Relaxed structures from a DFT study of a free-standing (-111) film of 6 cation layers cut from monoclinic (P21/c) ZrO2; bare, doped with 2 Gd for Zr and 1 O vacancy per 44 Å² cell

They can include metastable forms, forms that only their symmetry keeps from distorting, and reference structures, such as a clean host or a free molecule. Many lattices were held, and may come from another functional. Learned potentials proposed many of the starting structures, and made any amorphous part.

A film (2 Gd, 47 O and 22 Zr atoms), relaxed in r2SCAN+rVV10:
71
Lattice="6.7597 0 0 3.2553 6.5656 0 0 0 31.9" pbc="T T F"
O 8.577 4.388 6.998
O 5.583 3.544 7.441
O 0.313 0.206 7.532
Zr 3.578 4.519 7.889
O 3.417 2.412 8.01
O 4.02 0.007 8.068
Zr 5.424 1.594 8.161
Zr 2.094 0.885 8.441
Zr 7.197 4.512 8.42
O 7.393 2.339 8.969
O 5.194 5.465 9.148
O 2.363 4.725 9.478
O 5.188 1.795 10.142
O 2.384 1.128 10.529
O 6.946 4.284 10.73
Zr 7.148 2.078 11.075
O 0.213 0.039 11.323
Zr 5.423 5.642 11.309
O 4.078 4.091 11.514
Zr 8.898 5.019 11.494
Zr 3.89 2.077 11.766
O 7.391 6.429 12.115
O 1.915 2.985 12.27
O 5.815 2.332 12.623
O 5.234 5.895 13.368
O 9.135 5.214 13.729
O 3.673 1.816 13.895
Zr 7.153 6.152 14.257
Zr 2.157 3.206 14.507
O 7.56 1.627 14.58
O 6.979 4.141 14.611
Zr 5.645 2.538 14.674
Zr 3.907 6.181 14.92
O 4.139 3.955 15.294
O 5.42 0.528 15.464
O 5.83 6.547 15.811
O 2.016 3.239 16.531
O 5.842 2.681 16.897
O 3.694 5.903 17.059
Zr 3.9 3.655 17.449
Zr 5.706 0.689 17.722
O 7.552 5.727 17.692
Zr 2.382 0.073 17.857
Zr 7.402 3.704 18.057
O 3.851 1.656 18.219
O 0.853 1.549 18.467
O 5.423 4.641 18.574
O 2.536 4.012 18.872
O 5.811 0.294 19.808
O 2.361 0.165 20.032
O 7.117 3.519 20.191
Zr 0.693 1.344 20.662
Gd 4.111 1.401 20.917
O 4.252 3.561 20.958
Gd 2.313 4.598 20.987
Zr 5.685 4.85 20.958
O 7.362 5.87 21.785
O 2.093 2.252 21.87
O 4.027 6.021 21.959
O 6.124 1.852 22.082
O 5.847 4.409 23.193
O 3.999 1.336 23.304
O 8.88 4.447 23.371
Zr 7.341 5.92 23.79
Zr 2.369 2.453 23.93
Zr 5.7 2.391 23.955
Zr 3.976 5.465 23.954
O 5.91 0.162 24.538
O 2.246 0.097 24.586
O 4.02 3.464 24.783
O 7.417 2.592 24.902

A film (2 Gd, 47 O and 22 Zr atoms), relaxed in r2SCAN+rVV10:
71
Lattice="6.7597 0 0 3.2553 6.5656 0 0 0 32.1" pbc="T T F"
O 8.581 4.439 7.024
O 5.586 3.593 7.464
O 0.314 0.253 7.561
Zr 3.581 4.567 7.918
O 3.42 2.46 8.034
O 4.024 0.056 8.092
Zr 5.426 1.645 8.188
Zr 7.2 4.559 8.443
Zr 2.097 0.933 8.465
O 7.395 2.389 8.991
O 5.2 5.514 9.173
O 2.366 4.762 9.508
O 5.189 1.858 10.167
O 2.387 1.183 10.552
O 6.948 4.333 10.758
Zr 7.152 2.132 11.1
O 0.214 0.089 11.327
Zr 5.427 5.697 11.335
Zr 8.902 5.073 11.52
O 4.087 4.145 11.557
Zr 3.894 2.129 11.792
O 7.396 6.484 12.131
O 1.918 3.037 12.299
O 5.823 2.357 12.656
O 5.232 5.982 13.385
O 9.14 5.279 13.755
O 3.671 1.874 13.924
Zr 7.155 6.214 14.274
Zr 2.158 3.268 14.533
O 7.574 1.69 14.647
O 6.978 4.195 14.579
Zr 5.649 2.603 14.702
Zr 3.905 6.241 14.945
O 4.142 4.01 15.315
O 5.414 0.596 15.492
O 5.838 6.544 15.838
O 1.995 3.381 16.561
O 5.891 2.778 16.931
O 3.681 5.976 17.067
Zr 3.911 3.746 17.466
Zr 5.678 0.777 17.73
O 7.568 5.789 17.774
Zr 2.395 0.143 17.868
O 3.783 1.728 17.953
Zr 7.441 3.765 18.107
O 0.833 1.514 18.508
O 5.442 4.717 18.616
O 2.579 4.171 18.928
O 5.602 0.608 19.901
O 2.518 0.396 20.129
O 7.227 3.386 20.215
Zr 0.666 1.334 20.695
O 4.186 3.234 20.899
Gd 5.669 4.807 20.965
Gd 2.31 4.36 21.128
Zr 4.12 1.315 21.229
O 7.473 5.839 21.901
O 3.908 5.907 22.014
O 2.077 2.141 22.057
O 6.101 1.839 22.195
O 4.014 1.278 23.382
O 5.846 4.37 23.403
O 8.863 4.353 23.533
Zr 7.349 5.832 23.893
Zr 3.958 5.399 24.029
Zr 2.352 2.343 24.117
Zr 5.707 2.348 24.097
O 2.216 0.1 24.644
O 5.905 0.104 24.643
O 4.006 3.369 24.914
O 7.399 2.534 25.076
